First-principles data

With r2SCAN with HSE06 band edges, we obtain for Ti on the Cu site in Cu2TiTe3 [C2/m] (Wyckoff site 4i, x = 0.05, y = 0, z = 0.15) a trap level Et − Ev (+/0) of 0.30 eV and a trap depth Ec − Et (+/0) of 0.10 eV.
With r2SCAN+U, we obtain for FeHfSbO6(100) [P42nm] (3 O termination above FeHfSb) a surface relaxation Δz of the outer O atoms (relative to the slab center, outward positive) of 0.07 Å.
Calculations on Zr2RuAl3(10-10) [P63/mmc] (Zr2Al termination above 2 Al) with r2SCAN yield an electron work function of 3.66 eV.
Calculations on a random alloy of SrZr0.5Hf0.5O3 [Pnma] with HSE06 yield a theoretical band-gap energy of 5.64 eV.
Calculations on the (110) surface of Zn2BeO3 [Imm2] (ending in half a plane of O over Zn, from the bulk band edges) with HSE06 yield an E_vac − E_VBM of 6.59 eV.
Calculations on CrN(10-10) [P-6m2] (Cr termination above N) with r2SCAN yield an electron work function of 4.24 eV.
Calculations on a random alloy of Ga0.75Sc0.25TaO4 [P2/c] with r2SCAN yield an average first-neighbour Ga–O interatomic distance of 2.00 Å and an average first-neighbour Sc–O interatomic distance of 2.09 Å.
Calculations on Te on the Mo site in Zn2MoO4(TeO3) [P21] (at the chemical potential limit most favorable to the defect) with r2SCAN with HSE06 band edges (remark: further charges may be stable) yield a formation energy (charge 0, Fermi level at VBM) of 1.17 eV, a formation energy (charge -1, Fermi level at VBM) of 4.51 eV and a formation energy (charge -2, Fermi level at VBM) of 7.21 eV.
Calculations on N on O's site in CaZrGeO5 [P-1] (site 2i at 0.31 0.89 0.63) with HSE06 (remark: further charges may be stable) yield a trap level Et − Ev (0/−) of 2.30 eV and a trap depth Ec − Et (0/−) of 3.37 eV.
Calculations on Ni3S2(11-20) [R32] (2 S termination above 2 Ni) with r2SCAN yield an electron work function of 5.63 eV.
Calculations on rutile-type PdF2(102) [P42/mnm] (F termination above Pd) with r2SCAN yield a surface relaxation Δz of the outer F atoms (relative to the slab center, outward positive) of -0.42 Å.
With HSE06, we obtain for a P atom occupying a Si lattice site neighboring a P atom occupying a Si lattice site in 4H-SiC an association energy for EF at the VBM (energy released on pairing) of -0.51 eV, an association energy for EF at midgap (energy released on pairing) of -0.51 eV, an association energy for EF at the CBM (energy released on pairing) of -0.09 eV and an association energy for neutral pair from neutral constituents (energy released on pairing) of -0.09 eV.
With HSE06, we obtain for F on O's site next to Mg on Hf's site in monoclinic HfO2 [P21/c] (remark: the host may rearrange around F_O–Mg_Hf(+1)) a total spin moment for q = +1 of 0 μ_B.
With r2SCAN, we obtain for a neutral In vacancy in ZrIn2 [I41/amd] (site 8e at 0 0.25 0.12, In-rich) a formation energy before relaxation of 1.29 eV and a ΔM_tot of 0.0 μ_B.
With r2SCAN+U, we obtain for Fe2ScF9(0001) [P-3m1] (half a layer of F termination above Fe, from the bulk band edges) a conduction band minimum below the vacuum level of 6.94 eV.
With r2SCAN, we obtain for LaCu13(111) [Fm-3c] (half a layer of Cu termination above 3 Cu and Cu) an electron work function of 4.38 eV.
With r2SCAN+rVV10, we obtain for USbTe(100) [P4/nmm] (USbTe termination above USbTe) an electron work function of 4.22 eV.
With r2SCAN with HSE06 band edges, we obtain for a N atom occupying an O lattice site in SrB2O4 [Pbcn] (Wyckoff position 8d at (0.21, 0.35, 0.15), chemical potential limit that minimizes the defect formation energy) a defect formation enthalpy with the Fermi energy at midgap of 1.97 eV.
With HSE06, we obtain for a F vacancy in YIrF6 [R-3] a trap level Et − Ev (+/0) of 0.84 eV, a trap depth Ec − Et (+/0) of 3.66 eV, a trap level Et − Ev (0/−) of 2.48 eV and a trap depth Ec − Et (0/−) of 2.02 eV.
With HSE06, we obtain for a Li interstitial defect in ZrS2 [R-3m] a trap level Et − Ev (+/0) of 1.62 eV and a trap depth Ec − Et (+/0) of 0.02 eV.
With HSE06, we obtain for an O atom occupying a Sb lattice site in ordered GaSb0.5P0.5 [I-42d] a trap level Et − Ev (+/−) of 0.76 eV and a trap depth Ec − Et (+/−) of 0.84 eV.
With r2SCAN with HSE06 band edges, we obtain for a Cr atom occupying a Ni lattice site in La2MgNiO6 [R-3] (remark: Its formation energy is below zero at every Fermi level, so either the crystal takes up this defect in bulk, or a competing phase that would limit it isn't listed) a spectral width of the emission at T = 300 K (h⁺ capture, initial q = 0) of 0.51 eV.
Calculations on a N vacancy in alpha-TiNBr with DD-RSH-CAM (remark: further charges may be stable) yield a trap level Et − Ev (3+/2+) of 1.41 eV, a trap depth Ec − Et (3+/2+) of 0.77 eV, a trap level Et − Ev (2+/+) of 1.55 eV, a trap depth Ec − Et (2+/+) of 0.64 eV, a trap level Et − Ev (+/0) of 2.18 eV and a trap depth Ec − Et (+/0) of 0.01 eV.
With HSE06, we obtain for an Al atom occupying an Y lattice site neighboring a Si atom occupying an Y lattice site in C-type Y2O3 (remark: the host may rearrange around Al_Y–Si_Y(+3); shallow levels aren't counted) a highest stable charge state of 3 e.